Computed values

We ran r2SCAN meta-GGA on O replacing N (O_N) in silicon carbodiimide nitride in Aea2 (at the 8b Wyckoff position with 1 C nearest neighbours, average distance 1.21 Å) and found that its Bader charge on O for defect charge state q = +1 is -1.39 e, its Bader charge on O for defect charge state q = 0 is -1.41 e and its Bader charge on O for defect charge state q = -1 is -1.43 e.